compound  case  method  remark  transition-state energy (relative to the separated reactants) [eV]  activation barrier (from the adsorbed state) [eV]  shift of the transition-state energy by the inhibitor (inhibited less uninhibited surface, each at its best site) [eV]
amorphous SiO2 with 4.1 OH per nm²  reaction O-H* + HfCl4 → O-HfCl3* + HCl at a full inhibitor layer of bis(dimethylamino)dimethylsilane (bound by SiMe2(NMe2)2 + H* → SiC4H12N* + C2H7N; 2.1 per nm²), less one molecule per cell,, 1.45 nm² cell  HSE06-D3(BJ)//r2SCAN+rVV10  not checked against measurements; an unconfirmed saddle; one patch of a glass that a learned potential made; the reference layer relaxed to a lower form; the slab has a lower form  -0.47  0.72  0.26